Within PBEsol, γ-stannous fluoride (space group P4$_1$2$_1$2) (biaxially strained by -1% in the (001) plane) is found to have a theoretical electronic band gap of 3.11 eV.
Within PBE, AuCuBr$_2$ (space group R3m) (at 1.5 gigapascals) (remark: doubtful: the gap is so narrow that the bands may be crossed or inverted) is found to have a theoretical electronic band gap of 0.09 eV.
Cr6CdGe (space group Pm-3) (+1.6% biaxial strain in the (001) plane) was studied in SCAN, where its density of states within about 0.2 eV of the Fermi energy equals 0.658 states/eV per atom.
In the lab, unstrained BeSe (F-43m) shows a band gap of 4.2 eV. zinc-blende beryllium selenide (space group F$\bar{4}$3m) (uniaxially strained by +1% along [110]) was studied in GW (G0W0 from PBEsol), where its theoretical electronic band gap equals 3.58 eV.
Within PBE, CrTaTe₄ (space group Cmmm, No. 65) (remark: doubtful: it includes the strain energy of another functional's geometry) is found to have an enthalpy of formation of -0.10 eV per atom.
Within PET-OMat-S (machine-learned potential), GaAlN$_2$ (space group C2) is found to have an atomic volume of 10.9 Å³ per atom.
As measured, unstrained SrTiO3 (Pm-3m) has a band gap of 3.2 eV (bulk). Within HSE06, STO (SrTiO$_3$) (space group P4mm) (+1.6% (001) biaxial strain, out-of-plane dimension fixed) is found to have a theoretical electronic band gap of 3.29 eV.
Within PBE, Zn$_6$SeS$_2$Te$_3$ (space group P31m) (biaxially strained by +0.8% in the (0001) plane) is found to have a theoretical electronic band gap of 0.43 eV.